[BLYP] monoclinic CoGe(100) surface (space group C2/m, monoclinic), 11.6 Å film: electronic density of states near the Fermi level (within about 0.2 eV) = 0.743 states/eV per atom
[PBEsol] WRe, (010) film, about 9 Å thick ({110} on the underlying cubic axes): electronic density of states near the Fermi level (within about 0.2 eV) = 1.066 states/eV per atom
[PBEsol] CoRuGeSi(110) surface (space group P4mm, tetragonal), 8.8 Å film: electronic density of states near the Fermi level (within about 0.2 eV) = 0.897 states/eV per atom
[PBEsol] GaVC2 (space group P3m1): electronic density of states near the Fermi level (within about 0.2 eV) = 0.275 states/eV per atom
[PBE+D3(BJ)] VPt3Se8 (space group P-3m1), sheet, 2 layers: electronic density of states near the Fermi level (within about 0.2 eV) = 0.344 states/eV per atom, spin polarisation of the electronic states near the Fermi level = 70.76 %, largest local spin magnetic moment μ_spin = 1.489 Bohr magnetons
[r²SCAN] Zr2CAl MAX phase(10-10) surface, 11.4 Å film: electronic density of states near the Fermi level (within about 0.2 eV) = 0.570 states/eV per atom
[PBEsol] VNbO4 (space group P-421m), (100) surface, 7.0 Å film: electronic density of states near the Fermi level (within about 0.2 eV) = 0.494 states/eV per atom, spin polarisation of the electronic states near the Fermi level = 87.86 %, largest local spin magnetic moment μ_spin = 0.999 Bohr magnetons
[PBEsol] Pb2CGe(11-20) surface (space group R3m, rhombohedral), 6.1 Å film: electronic density of states near the Fermi level (within about 0.2 eV) = 0.319 states/eV per atom
[r²SCAN+SOC] BaSi2 (space group P6/mmm): electronic density of states near the Fermi level (within about 0.2 eV) = 0.564 states/eV per atom
[RPBE] IrCoAl2 (space group Fm-3m): electronic density of states near the Fermi level (within about 0.2 eV) = 0.393 states/eV per atom, Fermi-surface average of vF = 3.433 10⁵ m/s
[LDA] SbNbTe4 (space group Pmn2_1, orthorhombic), free-standing 2D crystal, 2 layers: electronic density of states near the Fermi level (within about 0.2 eV) = 0.535 states/eV per atom
[r²SCAN] L12 PtNi3 (space group Pm-3m, cubic): electronic density of states near the Fermi level (within about 0.2 eV) = 1.203 states/eV per atom, spin polarisation of the electronic states near the Fermi level = -77.70 %, largest local spin magnetic moment μ_spin = 0.928 Bohr magnetons